First-principles data

r2SCAN + transition-state theory with r2SCAN vibrations gives Al₈Mo₃ (space group C2/m, no. 12) (stoichiometric crystal, cell with β = 101°) (remark: this method missed its lab check on diffusion in compounds; a lower path may exist) a diffusion activation energy Q of Mo along [010] for net transport, not tracer diffusion, at 300 °C of 4.54 eV, a lg D of Mo parallel to b at 100 °C, mass-transport diffusivity rather than tracer diffusivity, D in cm² s⁻¹ of -62.9, a lg D of Mo parallel to b at 300 °C, mass-transport diffusivity rather than tracer diffusivity, D in cm² s⁻¹ of -41.6, a lg D of Mo parallel to b at 400 °C, mass-transport diffusivity rather than tracer diffusivity, D in cm² s⁻¹ of -35.6, an Arrhenius prefactor for net Mo transport diffusivity (not tracer diffusivity) along b of 0.02 cm²/s and an activation volume for net-transport (non-tracer) diffusion of Mo along the b axis of 1.30 atomic volumes.

r2SCAN + transition-state theory with r2SCAN vibrations gives Al5Mo (space group R-3c) (stoichiometric crystal) (remark: this method missed its lab check on diffusion in compounds; a lower path may exist) an activation energy for net-transport (non-tracer) diffusion of Mo in the basal plane at 300 °C of 4.98 eV, a lg(D⊥c/(cm²/s)) of Mo, net-transport non-tracer diffusivity, T = 100 °C of -65.8, a lg(D⊥c/(cm²/s)) of Mo, net-transport non-tracer diffusivity, T = 300 °C of -42.3, a lg(D⊥c/(cm²/s)) of Mo, net-transport non-tracer diffusivity, T = 400 °C of -35.8, a frequency factor D0 for net molybdenum transport perpendicular to the c axis (not tracer diffusion) of 30 cm²/s and a basal-plane activation volume ΔV* of the net-transport diffusion coefficient of Mo (not the tracer coefficient) of 0.51 atomic volumes.

RPBE + transition-state theory with r2SCAN vibrations gives Mo₃Si (space group Pm-3n, no. 223) (0.2 at.% excess Si) (remark: the same calculation in r2SCAN missed its lab check on diffusion in compounds; a lower path may exist) an Ea of the net-transport (non-tracer) diffusivity of Mo at 300 °C of 2.68 eV, a base-10 logarithm of the net-transport diffusion coefficient of molybdenum, as distinct from its tracer value, in cm²/s at 100 °C of -39.0, a base-10 logarithm of the net-transport diffusion coefficient of molybdenum, as distinct from its tracer value, in cm²/s at 300 °C of -26.4 and a base-10 logarithm of the net-transport diffusion coefficient of molybdenum, as distinct from its tracer value, in cm²/s at 400 °C of -22.9.

RPBE + transition-state theory with r2SCAN vibrations predicts that Mo₅Si₃ (space group I4/mcm, no. 140) (stoichiometric crystal) (remark: the same calculation in r2SCAN missed its lab check on diffusion in compounds; a lower path may exist) has an activation energy for net-transport (non-tracer) diffusion of Mo along the c axis at 300 °C of 2.95 eV, a log10 of the mass-transport (non-tracer) diffusion coefficient of Mo along the c axis in cm²/s at 100 °C of -40.8, a log10 of the mass-transport (non-tracer) diffusion coefficient of Mo along the c axis in cm²/s at 300 °C of -26.9 and a log10 of the mass-transport (non-tracer) diffusion coefficient of Mo along the c axis in cm²/s at 400 °C of -23.1.

RPBE + transition-state theory with r2SCAN vibrations gives Mo (space group Im-3m, no. 229) (remark: the same calculation in r2SCAN missed its lab check on diffusion in compounds, but not in pure metals) an Ea of the net-transport (non-tracer) diffusivity of Mo at 300 °C of 3.98 eV, a base-10 logarithm of the net-transport diffusion coefficient of molybdenum, as distinct from its tracer value, in cm²/s at 100 °C of -55.1, a base-10 logarithm of the net-transport diffusion coefficient of molybdenum, as distinct from its tracer value, in cm²/s at 300 °C of -36.4 and a base-10 logarithm of the net-transport diffusion coefficient of molybdenum, as distinct from its tracer value, in cm²/s at 400 °C of -31.2.